Formula  Symmetry  Case  Method  Remark  Result
diffusion of the interstitial O in bulk C54 TiSi2  -  -  r2SCAN+rVV10  the same calculation in r2SCAN missed its lab check  migration activation energy 0.47 eV
tantalum aluminum carbide Ta$_{2}$AlC  P6$_{3}$/mmc, No. 194  Ag diffusing by the vacancy mechanism, on the Al sublattice, in a pair with one Al vacancy  HSE06 on r2SCAN geometries  not checked against measurements; a hybrid on so coarse a k-mesh is unreliable in a metal; activation energies built on it missed their lab check  migration barrier within the (001) plane 0.70 eV
ScAl  Pm-3m  Ni migration by the vacancy mechanism, on Al's site, paired with a vacancy of Al  RPBE on r2SCAN geometries  not checked against measurements; the whole cell distorts, so it may depend on the cell's size; activation energies built on it missed their lab check  activation energy for migration in three dimensions 2.10 eV; energy of the highest solute–vacancy exchange transition state above the lowest-energy solute–vacancy pair 2.10 eV
diffusion of the pair of substitutional Cl and a vacancy on Si sites along the Σ3 (112)[1-10] symmetric tilt grain boundary in fluorite CoSi2  -  -  r2SCAN  not checked against measurements  barrier height for diffusive migration along [1-10] 1.82 eV; barrier height for diffusive migration along [11-1] 2.90 eV; lowest-direction migration energy relative to bulk -0.12 eV; migration barrier in the easiest direction minus the bulk's, plus the segregation energy -1.72 eV
Al  Fm-3m  Co migration by the vacancy mechanism, on Al's site, paired with a vacancy of Al  PBEsol on r2SCAN geometries  not checked against measurements  activation energy for migration in three dimensions 1.42 eV; energy of the highest solute–vacancy exchange transition state above the lowest-energy solute–vacancy pair 1.42 eV; vacancy–solute binding energy, positive for attraction 0.01 eV
MoN  Pnma  Sn migration by the vacancy mechanism, on Mo's site, paired with a vacancy of Mo, axes b < c < a  RPBE on r2SCAN geometries  not checked against measurements; the perfect host can distort, which makes this less sure; a structure wasn't relaxed in its final electronic state; activation energies built on it missed their lab check  energy barrier for migration parallel to [010] 2.82 eV; upper bound on the migration barrier within the (100) plane 3.34 eV; upper bound on the migration barrier for three-dimensional diffusion 3.56 eV; energy of the highest solute–vacancy exchange transition state above the lowest-energy solute–vacancy pair 0.46 eV
zirconium boride ZrB$_{2}$  P6/mmm, No. 191  Nb diffusing by the vacancy mechanism, on the Zr sublattice, in a pair with one Zr vacancy  PBEsol on r2SCAN geometries  not checked against measurements; activation energies built on it missed their lab check  migration barrier within the (001) plane 6.89 eV; upper bound on the migration barrier for three-dimensional diffusion 8.55 eV; energy of the highest solute–vacancy exchange transition state above the lowest-energy solute–vacancy pair 6.89 eV
beta-Ga$_{2}$O$_{3}$  -  O-vacancy-assisted migration of O-site S, path: the lowest for long-range travel along one line, charge 0  r2SCAN  a doubtful electronic state; not checked against measurements  migration barrier E$_{m}$ 3.37 eV
titanium carbide TiC  Fm-3m, No. 225  Bi diffusing by the vacancy mechanism, on the Ti sublattice, in a pair with one Ti vacancy  RPBE on r2SCAN geometries  not checked against measurements; a lower path may be missing; activation energies built on it missed their lab check  activation energy for migration in three dimensions 5.47 eV; energy of the highest solute–vacancy exchange transition state above the lowest-energy solute–vacancy pair 5.47 eV
surface Mo vacancy on C11b MoSi$_{2}$(103) with Mo/Si termination  -  unreconstructed surface  RPBE  the same calculation in r2SCAN missed its lab check on pure metals' adatoms; uses lower magnetic states in which it wasn't relaxed; this ideal face wouldn't be stable in equilibrium  E$_{m∥}$, migration barrier in the [010] direction 2.35 eV; barrier height for diffusion in the [010] direction (lowest metastable state on the path taken as zero) 1.76 eV
rhombohedral perovskite LaAlO$_{3}$  -  interstitial Ga (Ga$_\text{i}$) diffusion, path: the lowest for long-range travel, charge +1  HSE06  not checked against measurements  migration barrier E$_{m}$ 1.04 eV
diffusion of the pair of substitutional B and a vacancy on Si sites along the (110) twin boundary in MnP-type NiSi  -  -  r2SCAN  not checked against measurements; a path might leave an antisite behind  barrier height for diffusive migration along [001] 1.35 eV; barrier height for diffusive migration along [1-10] 1.35 eV; lowest-direction migration energy relative to bulk 0.48 eV; migration barrier in the easiest direction minus the bulk's, plus the segregation energy -0.53 eV
niobium carbide NbC  Fm-3m, No. 225  interstitial Mn (Mn$_\text{i}$) diffusion  RPBE on r2SCAN geometries  not checked against measurements; the ideal crystal is unstable in this method  activation energy for migration in three dimensions 1.64 eV; transition-state solution energy of Mn, highest saddle, vs. elemental bulk Mn 6.37 eV
titanium tantalum nitride TiTaN$_{2}$  I4$_{1}$/amd, No. 141  interstitial Pd (Pd$_\text{i}$) diffusion, ordered phase of the alloy  RPBE on r2SCAN geometries  not checked against measurements  energy barrier for migration parallel to [010] 0.72 eV; activation energy for migration in three dimensions 0.87 eV; transition-state solution energy of Pd, highest saddle, vs. elemental bulk Pd 9.10 eV
tantalum carbide Ta$_{2}$C  P-3m1, No. 164  interstitial In (In$_\text{i}$) diffusion  RPBE on r2SCAN geometries  not checked against measurements  migration barrier within the (001) plane 3.09 eV; upper bound on the migration barrier for three-dimensional diffusion 3.73 eV; transition-state solution energy of In, highest saddle, vs. elemental bulk In 11.88 eV; true interstitial energy above the ground-state configuration on a host lattice site 0.62 eV; migration barrier for purely interstitial diffusion, without occupying a host lattice site 2.85 eV
Mo3Si  Pm-3n  Na migration by the vacancy mechanism, on Mo's site, paired with a vacancy of Mo  optB86b-vdW on r2SCAN geometries  not checked against measurements; activation energies built on it missed their lab check  energy barrier for migration parallel to [010] 3.38 eV; upper bound on the migration barrier for three-dimensional diffusion 3.61 eV; energy of the highest solute–vacancy exchange transition state above the lowest-energy solute–vacancy pair 3.38 eV
diffusion of the interstitial B along the Σ3 (111)[1-10] symmetric tilt grain boundary in CsCl-type NiAl  -  -  PBEsol  not checked against measurements  barrier height for diffusive migration along [1-10] 0.43 eV; barrier height for diffusive migration along [11-2] 0.43 eV; lowest-direction migration energy relative to bulk 0.28 eV; migration barrier in the easiest direction minus the bulk's, plus the segregation energy -1.15 eV
W  Pm-3n, No. 223  interstitial Cr (Cr$_\text{i}$) diffusion  r2SCAN  not checked against measurements; activation energies built on it missed their lab check  activation energy for migration in three dimensions 0.85 eV
cubic Y$_{2}$O$_{3}$  -  interstitial Ni (Ni$_\text{i}$) diffusion, path: the lowest for long-range travel, charge +2  HSE06  not checked against measurements  migration barrier E$_{m}$ 1.30 eV; migration volume (positive if pressure raises the barrier) 3.8 Å3
hafnium boride HfB$_{2}$  P6/mmm, No. 191  Rh diffusing by the vacancy mechanism, on the Hf sublattice, in a pair with one Hf vacancy  optB86b-vdW on r2SCAN geometries  not checked against measurements; activation energies built on it missed their lab check  migration barrier within the (001) plane 4.92 eV; upper bound on the migration barrier for three-dimensional diffusion 8.48 eV; energy of the highest solute–vacancy exchange transition state above the lowest-energy solute–vacancy pair 2.41 eV
tantalum nitride TaN  P-6m2, No. 187  interstitial vanadium diffusion  optB86b-vdW on r2SCAN geometries  not checked against measurements  migration barrier within the (001) plane 2.79 eV; activation energy for migration in three dimensions 3.20 eV; transition-state solution energy of V, highest saddle, vs. elemental bulk V 12.07 eV
nickel silicide Ni$_{3}$Si  Pm-3m, No. 221  interstitial Na (Na$_\text{i}$) diffusion  RPBE on r2SCAN geometries  not checked against measurements  activation energy for migration in three dimensions 1.56 eV; transition-state solution energy of Na, highest saddle, vs. elemental bulk Na 7.13 eV
nickel silicide Ni$_{2}$Si  Pnma, No. 62  interstitial Na (Na$_\text{i}$) diffusion, cell setting with b < a < c  PBEsol on r2SCAN geometries  not checked against measurements; the whole cell distorts, so it may depend on the cell's size  energy barrier for migration parallel to [010] 1.28 eV; activation energy for migration in three dimensions 1.70 eV; transition-state solution energy of Na, highest saddle, vs. elemental bulk Na 6.92 eV
m-ZrO$_{2}$  -  interstitial Sb (Sb$_\text{i}$) diffusion, path: the lowest for long-range travel within one plane, charge -1  HSE06  not checked against measurements  migration barrier E$_{m}$ 1.77 eV
diffusion of the pair of substitutional Sb and a vacancy on Si sites along the Σ5 (310)[001] symmetric tilt grain boundary in fluorite NiSi2  -  -  PBEsol  not checked against measurements; a lower path may exist  barrier height for diffusive migration along [001] 1.68 eV; barrier height for diffusive migration along [1-30] 1.78 eV; lowest-direction migration energy relative to bulk 0.25 eV; migration barrier in the easiest direction minus the bulk's, plus the segregation energy -0.43 eV
WN  Pm-3m  Ga migration by the interstitial mechanism  r2SCAN  not checked against measurements  activation energy for migration in three dimensions 5.63 eV; transition-state solution energy of Ga, highest saddle, vs. elemental bulk Ga 6.97 eV
niobium nitride NbN  P-6m2, No. 187  Rh diffusing by the vacancy mechanism, on the N sublattice, in a pair with one N vacancy  PBEsol on r2SCAN geometries  not checked against measurements; an upper bound; activation energies built on it missed their lab check  migration barrier within the (001) plane 3.14 eV; upper bound on the migration barrier for three-dimensional diffusion 4.26 eV; energy of the highest solute–vacancy exchange transition state above the lowest-energy solute–vacancy pair 0.70 eV
Ag  Fm-3m, No. 225  Ag-vacancy-assisted migration of Ag-site Mo, path: the lowest for long-range travel  PBEsol  -  migration barrier E$_{m}$ 1.12 eV
Pt-Al compound PtAl$_{2}$  Fm-3m, No. 225  W diffusing by the vacancy mechanism, on the Al sublattice, in a pair with one Al vacancy  r2SCAN  not checked against measurements; activation energies built on it missed their lab check  activation energy for migration in three dimensions 1.69 eV; energy of the highest solute–vacancy exchange transition state above the lowest-energy solute–vacancy pair 1.69 eV
α-quartz GeO2  P3121  K migration by the interstitial mechanism, path: the lowest for long-range travel along one line, charge +1  r2SCAN  not checked against measurements  migration barrier E$_{m}$ 0.17 eV; migration volume (positive if pressure raises the barrier) 2.4 Å3; ∂E$_{m}$/∂ε$_{biax}$ in the (001) plane, tensile strain positive -15 meV/%; minimum strain derivative of the migration barrier over orientations, uniaxial stress along [100] (tensile strain positive) -79 meV/%; maximum strain derivative of the migration barrier over orientations, uniaxial stress along [100] (tensile strain positive) 32 meV/%
zirconium silicide ZrSi$_{2}$  Cmcm, No. 63  Sb diffusing by the vacancy mechanism, Si-site substitution with a V_Si partner, c < a < b setting  RPBE on r2SCAN geometries  not checked against measurements; activation energies built on it missed their lab check  migration barrier within the (010) plane 0.89 eV; upper bound on the migration barrier for three-dimensional diffusion 2.30 eV; energy of the highest solute–vacancy exchange transition state above the lowest-energy solute–vacancy pair 0.59 eV
Ti  P63/mmc  Pd migration by the interstitial mechanism  optB86b-vdW on r2SCAN geometries  not checked against measurements; a lower path may be missing; activation energies built on it missed their lab check  migration barrier within the (001) plane 0.38 eV; upper bound on the migration barrier for three-dimensional diffusion 0.38 eV